Calculated properties

V$_2$Pt$_3$Zn (P4/mmm) by r²SCAN -> DOS near E$_F$ (about ±0.4 eV) 0.621 states/eV per atom
Ca$_4$Sn$_6$AlZn (P1) by HSE06 -> DOS near E$_F$ (about ±0.4 eV) 0.389 states/eV per atom, enthalpy of mixing ΔH$_{mix}$ from the Cm end members Ca$_2$Sn$_3$Al and Ca$_2$Sn$_3$Zn 0.418 meV per atom